Simulation summary

r²SCAN molecular dynamics run on Si(110):H (one H per top Si atom) plus 1.6 nm⁻² of extra H, recoil ejection of SiH2 from the surface, 6.839 eV center-of-mass recoil of SiH2 along the outward normal, with its Si atom 1.30 Å below the highest atom and 2 Si-Si bonds to the substrate, cell area 1.25 nm², T = 0 K, one trajectory finished: force pulling the SiH2 back (at 8.22 fs) = 2.79 eV/Å, force pulling the SiH2 back (at 17.37 fs) = 3.63 eV/Å, force pulling the SiH2 back (at 28.11 fs) = 3.45 eV/Å, force pulling the SiH2 back (at 42.12 fs) = 2.10 eV/Å, force pulling the SiH2 back (at 65.56 fs) = 0.40 eV/Å